DFT results

| Compound | Case | Functional | Remark | Si-Si distance at the transition state (a bond that the reaction forms) [Å] | H-Si distance at the transition state (a bond that the reaction forms) [Å] | Si-H distance at the transition state (a bond that the reaction breaks) [Å] | Lower bound on the transition state's imaginary frequency [cm-1] |
|---|---|---|---|---|---|---|---|
| otherwise H-covered Si(001)-2×1 with unrebonded SB steps | reaction SiH3Cl(g) → SiH2Cl* + H* (dissociative adsorption) at two neighbouring atoms of a step's edge (bare Si and bare Si), 4.73 nm² cell | r2SCAN+rVV10 | its electronic state is in doubt | 3.49 | 2.09 | 1.53 | 187 |